Al2Fe8Si (C2/m, monoclinic) was studied in PET-OMat-S (machine-learned potential), where its average volume per atom equals 12 Å³ per atom.
Ni4Zr3Si4 (Immm, orthorhombic) was studied in DFT (PBEsol), where its average volume per atom equals 14 Å³ per atom.
PtNb2 (C2/m, monoclinic) was studied in DFT (PBEsol), where its average volume per atom equals 17 Å³ per atom.
Na2Te2AsPO10 (P1) was studied in HSE06 hybrid DFT, where its average volume per atom equals 14 Å³ per atom.